Q: What does r²SCAN+rVV10 give for a short-circuited Re(0001)/HfO₂(111)/Re(0001) capacitor with a polar Pca2_1 film (6 cation planes thick, hcp Re strained to fit the film, abrupt single-domain model, polarization counted from cubic fluorite, at the interface that the polarization points toward) (remark: not checked against measurements)?
A: The areal number density of film O to electrode Re contacts is 6.7 per nm², the closest O(film)···Re(electrode) contact is 2.07 angstrom, the mean interfacial bond length between film O and electrode Re is 2.14 angstrom, the areal number density of film Hf to electrode Re contacts is 31.2 per nm², the closest Hf(film)···Re(electrode) contact is 2.96 angstrom and the mean interfacial bond length between film Hf and electrode Re is 3.42 angstrom.

Q: What does r²SCAN+rVV10//rev-vdW-DF2 give for SiCl₄* dissociation to SiCl₃* + Cl* over Cl-precovered (8.0 nm⁻²), Si-terminated tetragonal WSi₂(112) (1.24 nm² cell) (remark: the same calculation in rev-vdW-DF2 missed its lab check on clean surfaces' barriers; the layer has a lower arrangement that the search missed; the barrier may be too high, as the path starts above the reactants' lowest state; the surface itself rearranges; the layer rearranges into a higher form than its reference, and a lower one may exist; may include a further rebuilding of the surface)?
A: The ETS relative to the gas-phase reactant is 2.86 eV.

Q: What does r²SCAN on r²SCAN+rVV10 geometries give for a free-standing (001) slab of polar orthorhombic (Pca21) ZrO₂ with 6 cation layers (polar axis c, 1×2 cell, with 2 × (OH⁻ added on the positive face and H⁺ added on the negative face), doped with 1 La for Zr and 1 interstitial H per 53 Å² cell, dopants in the outermost cation layer at the polarization's negative face) (remark: not checked against measurements)?
A: The solution energy E_sol referenced to h-La₂O₃, H₂O and m-ZrO₂ is -1.976 eV per La.

Q: What does RPBE//rev-vdW-DF2 give for IrF₆* → IrF₅* + F* on Ir(100) (remark: this method puts whole depositions too far uphill)?
A: The ΔE of reaction with adsorbates at infinite separation is -1.24 eV.

Task: estimate the HSE06 result for the oxygen-vacancy–nitrogen complex near the interface of o-Hf₀.₅Zr₀.₅O₂(100) grown on a-Al₂O₃ (0.0 Å into the amorphous Al2O3 from interface 1) (remark: one site in one model; not checked against measurements).
Answer: binding energy Eb referenced to an isolated N atom, positive for a bound state, with the defect charge unchanged at +1 4.08 eV, binding energy Eb referenced to an isolated N atom, positive for a bound state, with the defect charge unchanged at 0 6.18 eV, binding energy Eb referenced to an isolated N atom, positive for a bound state, with the defect charge unchanged at -1 9.02 eV and binding energy (positive if bound) relative to a free N atom (Fermi level at the CBM of orthorhombic Hf0.5Zr0.5O2) 9.02 eV

Q: What does r²SCAN+rVV10 with HSE06 band edges give for a manganese interstitial in GaAlSb₂ [P4̄m2] (an ordered alloy, with the pure elements as reservoirs) (remark: a lower state may be missing; not checked against measurements)?
A: The defect formation energy at mid-gap is 1.47 eV and the q minimizing the formation energy E_f(q) at EF = Eg/2 above the VBM is 1 e.

Task: estimate the r²SCAN on r²SCAN+rVV10 geometries result for a surface O atom (bonded to 2 Si, and to Hf of the adsorbate; 1.5 Å below the adsorbate-free surface's top heavy atom) beside intact adsorbed Hf(OEt)4 on amorphous SiO2 with 4.1 Si-CH3 per nm² (coverage 0.34 per nm²) (remark: one small patch, and a learned potential made the glass).
Answer: O Bader charge (ground state) -1.62 e and QTAIM charge of O in the presence of the core hole, including the hole's charge -0.92 e

Q: What does PBEsol give for Mg ad-cluster of 5 atoms on Rh(111) (lowest form found, unreacted with the surface) (remark: the same calculation in r2SCAN+rVV10 missed its lab check)?
A: The binding energy per atom relative to isolated adatoms (positive = bound) is -0.08 eV, the energy cost of splitting off one atom as an isolated adatom is -0.10 eV, the formation energy per atom with respect to bulk metal is -0.94 eV, the cohesive energy per atom of the adsorbed cluster, including its bonding to the surface, vs. free atoms (positive = bound) is 2.66 eV and the E_frag (3 + 2 atoms, fragments adsorbed) is -0.15 eV.

Q: What does DD-PBE0 give for H interstitial in amorphous In-Zn-O (In:Zn = 5:1) (Fermi level at the conduction band minimum, against ½H2) (remark: a learned potential made the glass; the activation energy is too high, to judge by measurements; some of HISS's saddles weren't converged)?
A: The σ(E_f,min + Em,LR) over samples, q = +1 is 0.08 eV.

Task: estimate the transition-state theory on PBEsol with r²SCAN+rVV10's prefactor result for an isolated Zr adatom at the A-type step (square microfacet) of Re(0001) (remark: the same calculation in r2SCAN+rVV10 missed its lab check on barriers; only a scale, as the barrier is under 3 kT).
Answer: per-path rate constant for adatom hopping on the terrace at 250 °C 1.1e+11 s⁻¹ and per-path rate constant for adatom hopping on the terrace at 400 °C 2.1e+11 s⁻¹

Q: What does optB88-vdW on rev-vdW-DF2 geometries give for an ordered monolayer of the alcohol C4H10O (R-OH → RO* + ½ H2, R = butyl) on bare Ni(111) (3.85 molecules per nm², 1 per cell) (remark: this kind of calculation missed its lab check; such changes were mostly too negative; noisy by about 0.05 eV)?
A: The work function shift ΔΦ on coating is -1.70 eV.

Task: estimate the r²SCAN result for an O atom (bonded to 2 In and 2 Zn; 3.85 Å from the defect) at an O vacancy (charge 0; the missing O was bonded to 3 In; nearest metals In at 1.9 Å, In at 2.0 Å, In at 2.6 Å, Ga at 2.7 Å and Ga at 3.2 Å) in amorphous In-Ga-Zn oxide (In:Ga:Zn = 2:1:3) (remark: not checked against measurements; a learned potential made the glass; with the core hole its sign may differ).
Answer: O 1s XPS binding energy shift (initial-state approximation) referenced to the mean of all O sites in the defect-free film -0.08 eV and change in the atom's initial-state O 1s binding energy on introducing the defect -0.10 eV

Q: What does r²SCAN give for vanadium diffusing interstitially in ditantalum nitride (Ta₂N) [P3̄1m]?
A: The Bader charge on V in the most stable configuration is 0.20 e, the μ(V) in the lowest-energy state is 0 μ_B, the defect relaxation volume in the ground state is 19.4 Å³, the closest V-N contact in the lowest-energy structure is 1.95 angstrom and the closest V-Ta contact in the lowest-energy structure is 2.15 angstrom.

Q: What does binary-encounter-Bethe (BEB) theory on G0W0 levels//ωB97X-D3(BJ) give for gaseous MoCl4 (name: molybdenum tetrachloride) (remark: not checked against measurements)?
A: The electron-impact ionization rate constant (Maxwellian EEDF, Te = 2 eV) is 3.7e-16 m³/s, the electron-impact ionization rate constant (Maxwellian EEDF, Te = 3 eV) is 3.4e-15 m³/s, the electron-impact ionization rate constant (Maxwellian EEDF, Te = 5 eV) is 2.4e-14 m³/s and the electron-impact ionization rate constant (Maxwellian EEDF, Te = 10 eV) is 1.3e-13 m³/s.

Task: estimate the PBEsol on HSE06 geometries result for a vanadium atom occupying a gallium lattice site in IGZO (InGaZnO₄) [P2/m] (Ga and Zn ordered in rows, charge 0, spin 1, about Cs symmetry, nucleus: Ga with 5 O at 1.87 to 2.15 Å, 3.09 Å from the atom with the most spin) (remark: the isotropic part lacks core polarization).
Answer: A_iso(⁶⁹Ga) 108 MHz and ⁶⁹Ga anisotropic hyperfine parameter b (A∥ = a + 2b) 1.22 MHz

Task: estimate the HSE06 result for a defect pair of an indium atom occupying a gallium lattice site and a magnesium atom occupying a gallium lattice site in β-gallium oxide [C2/m] (charge 0, spin 1/2, on the Ga site with 6 O at a mean 2.00 Å and the Ga site with 6 O at a mean 2.00 Å, about C1 symmetry, nucleus: Mg with 6 O at 1.97 to 2.16 Å, part of the defect, 2.13 Å from the atom with the most spin) (remark: the isotropic part lacks core polarization).
Answer: ²⁵Mg principal hyperfine coupling constant of smallest magnitude 1.42 MHz, ²⁵Mg principal hyperfine coupling constant of intermediate magnitude 2.25 MHz and largest-magnitude ²⁵Mg A-tensor eigenvalue 2.26 MHz

Task: estimate the r²SCAN-D4/SMD//B3LYP-D4 result for Si-Ge bond oxidation in SiGe (modeled as a Si(OH)₂F-GeH₃ cluster) by peracetic acid (PAA) in aqueous solution (3 further explicit waters, etchant at 1 mol/L, multistep oxidation) (remark: this method missed its lab check).
Answer: Gibbs energy change ΔG for forming the prereaction complex from the separated reactants at 25 °C 14.6 kJ mol⁻¹, G_rel of the Si–O bond-forming, H-transfer transition state TS1 (25 °C, zero at separated reactants) 40.3 kJ mol⁻¹, Gibbs free energy of the intermediate (adduct) relative to the separated reactants at 25 °C 31.5 kJ mol⁻¹, Gibbs free energy of TS2 (Ge–O bond formation, Si–Ge and O–O bond cleavage, H transfer) relative to the separated reactants at 25 °C 22.1 kJ mol⁻¹ and free energy of the product complex with respect to the isolated reactants at 25 °C -451.7 kJ mol⁻¹

Q: What does HSE06//r²SCAN+rVV10 give for the reaction HF(g) → HF(surface, split or whole) on (0001) surface of GaN, three quarters of its topmost gallium atoms capped by NH₂ and the remainder by NH₃, following adsorption of 3.8 HF per square nanometer (1.05 nm² cell) (remark: not checked against measurements; the polar slab has an unscreened field)?
A: The avg. reaction energy, zero to current coverage is -1.34 eV and the mean ΔE_rxn from 1.9 nm⁻² up to this coverage is -1.27 eV.

Q: What does DD-RSH-CAM give for a carbon atom occupying a sulfur lattice site in Ge₄SeS₃ [P1̄] (an ordered alloy, on the 2i site with 3 Ge neighbours at a mean 2.43 Å) (remark: a charge may not be stable)?
A: The (4+/0) defect level above the top of the valence band is 0.07 eV, the (4+/0) defect level below the bottom of the conduction band is 1.50 eV, the (0/−) defect level above the top of the valence band is 0.26 eV, the (0/−) defect level below the bottom of the conduction band is 1.31 eV, the (−/2−) defect level above the top of the valence band is 0.48 eV and the (−/2−) defect level below the bottom of the conduction band is 1.09 eV.

Q: What does PBEsol on HSE06 geometries give for a defect pair of a sulfur atom occupying an oxygen lattice site and a copper interstitial in monoclinic hafnium oxide (charge 0, spin 1/2, on the O site with 3 Hf at a mean 2.08 Å, about C1 symmetry, nucleus: O with 4 Hf at 2.14 to 2.28 Å, 3.01 Å from the atom with the most spin) (remark: this charge is never the stable one)?
A: The isotropic hyperfine parameter a for ¹⁷O is -9.01 MHz, the axial component of the ¹⁷O hyperfine tensor, (A∥ − A_iso)/2 is -6.61 MHz, the electric quadrupole interaction constant eQV_zz/h of O-17 is -0.36 MHz and the Voronoi spin population of the atom is 0.060 electrons.

Task: estimate the LAK on r²SCAN geometries result for an O atom (bonded to 2 In, 1 Ga and 1 Zn; 3.84 Å from the defect) at an O vacancy (charge 0; the missing O was bonded to 2 In and 1 Zn; nearest metals In at 1.9 Å, Zn at 2.3 Å, Zn at 2.6 Å, In at 2.7 Å and Zn at 3.2 Å) in a-In–Ga–Zn–O with cation ratio In:Ga:Zn = 2:1:2 (remark: such values missed their lab check; a learned potential made the glass; it may ionize in a larger cell).
Answer: ¹⁷O quadrupolar coupling constant C_Q -1.48 MHz

Task: estimate the HSE06 result for interstitial Au in YAG (Y3Al5O12) [Ia-3d] (with the pure elements as reservoirs) (remark: a lower state may be missing; not checked against measurements).
Answer: defect formation energy at mid-gap 6.44 eV, q minimizing the formation energy E_f(q) at EF = Eg/2 above the VBM 1 e, defect formation energy of the +3 charge state for EF at the valence band edge -0.05 eV, defect formation energy of the +1 charge state for EF at the valence band edge 3.29 eV and defect formation energy of the -1 charge state for EF at the valence band edge 12.41 eV

Q: What does r²SCAN+rVV10 give for a C atom (bonded to 3 H and Si; one of 3 alike) of intact adsorbed SiMe3(NMe2) on bare Cu2O(111) (coverage 0.81 per nm²) (remark: another termination may be more stable; the surface is metastable, as it has a lower form)?
A: The C-H bond distance is 1.09 angstrom, the C-Si bond distance is 1.86 angstrom and the height above the topmost non-hydrogen atom of the adsorbate-free surface is 2.2 angstrom.

Task: estimate the r²SCAN with semicore states result for a Ga atom (bonded to 4 O at 1.85 to 1.91 Å) (the lower in coupling of 2 such) in a-In–Ga–Zn–O with cation ratio In:Ga:Zn = 1:2:1 (defect-free, quenched sample 5) (remark: such values missed their lab check; a learned potential made the glass).
Answer: ⁷¹Ga quadrupolar coupling constant C_Q 21.7 MHz